r2SCAN+rVV10 predicts that the (001) surface of α-TeVO4 (space group P21/c) (18.1 Å film) (remark: doubtful: it includes the strain energy of another functional's geometry) has a surface energy of 0.7 J m⁻².
PET-OMat-S (machine-learned potential) gives MnCu3Fe2Ge6 (space group C2/m) a bulk modulus K of 103 GPa.
LDA predicts that an ultrathin sheet of InSbSe3 (space group Cmc2_1, no. 36) (1 layer thick) has a VBM depth below vacuum of 5.5 eV.
HSE06 gives ZrLaGe (space group I4/mmm, no. 139) a DOS within ~0.4 eV of EF of 1.044 states/eV per atom.
PBEsol predicts that the (001) surface of Co8Ga (space group I4/mmm) (3.5 Å film) has a mean nearest-neighbour (NN) spacing of 2.353 Å, a geometric slab thickness excluding atomic radii of 2.334 Å and a minimum nearest-neighbour distance of 2.332 Å.
HSE06 gives the (11-20) surface of MnCo3 (space group P-6m2) (4.9 Å film) a DOS within ~0.2 eV of EF of 0.187 states/eV per atom and a spin polarisation of the electronic states near the Fermi level of 45.28 %.
r2SCAN+SOC predicts that a neutral vacancy on the Sc sublattice (next to 1 As, 2 Se and 3 Te) in Sc6As2Te3Se (space group C2/m, no. 12) (36-atom simulation cell) has a DOS within ~0.4 eV of EF of 0.463 states/eV per atom.
HSE06 gives C substituting for N (site 4 of 4) in TiHf5N6 (space group P2/m, no. 10) (1/12 substitution) a DOS within ~0.4 eV of EF of 0.272 states/eV per atom.
HSE06 predicts that Sb substituting for P in H6PNO4 (space group I-42d, no. 122) (1/4 substitution) (remark: doubtful: it includes the strain energy of another functional's geometry) has a substitution energy of 5.4 eV.
rMS-RPBEl gives a neutral vacancy on the Se sublattice (next to 2 Cd, 1 Hg and 1 Zn) in Zn2HgCd3Se6 (space group Cm, no. 8) (36-site supercell, all Δμ = 0 relative to the elemental phases) (remark: doubtful: it includes the strain energy of another functional's geometry) an energy of formation of 1.5 eV.
HISS predicts that Cr4V3(11-20) (space group R3m, no. 160) (4.0 Å thick film) has a work function φ of 4.7 eV.
r2SCAN+SOC predicts that BiRuSc2 (space group P4/mmm, no. 123) has an E_f of -0.6 eV per atom.